| Formula | Symmetry | Case | Functional | Result |
|---|---|---|---|---|
| MnPt2Cu6 | C2/m | - | r²SCAN | formation energy -0.20 eV per atom |
| PbBiIO6 | No. 149 | - | r²SCAN shifted to the HSE06 gap with spin–orbit coupling | refractive index at 589 nm (across c) 2.39; refractive index at 589 nm (along c) 2.21 |
| BiMnSnO6 | Pc | - | r²SCAN+U | quadrupole coupling size (Mn) 55.9 MHz; highest NQR line (Mn) 15.9 MHz; field gradient Vzz (Sn) 7.75 ×10²¹ V/m²; field gradient's asymmetry (Sn) 0.96 |
| Sr3IrSb3 | No. 12 | Ir-193 Mossbauer data | r²SCAN+rVV10 | isomer shift against Ir metal (Ir) -0.21 mm/s |
| SrSn2As2 | R-3m | 119Sn Mössbauer spectrum | r²SCAN+rVV10 | isomer shift against CaSnO3 or SnO2 (Sn) 2.78 mm/s; quadrupole splitting (Sn) 0.59 mm/s; field gradient Vzz (Sn) -7.17 ×10²¹ V/m²; field gradient's asymmetry (Sn) 0.00 |
| NiPd(NH3)4(C2O4)2·4H2O | No. 23 | - | r²SCAN+U+rVV10 | nearest neighbours (H–O) 0.98 Å; nearest neighbours (N–H) 1.02 Å; nearest neighbours (C–O) 1.24 Å; nearest neighbours (Ni–O) 2.01 Å; nearest neighbours (N–Pd) 2.05 Å |
| LaAu3Zn9 | No. 12 | - | r²SCAN | nearest neighbours (Zn–Zn) 2.54 Å; nearest neighbours (Au–Zn) 2.64 Å; nearest neighbours (La–Zn) 3.25 Å |
| BaMg2In3 | No. 63 | - | r²SCAN | plasma frequency 3.71 eV; rms Fermi velocity 5.24 ×10⁵ m/s; resistivity times mean free path 20.6 ×10⁻¹⁶ Ω m²; lowest plasma frequency 3.00 eV; highest plasma frequency 4.82 eV; resistivity times mean free path along best axis 13.4 ×10⁻¹⁶ Ω m² |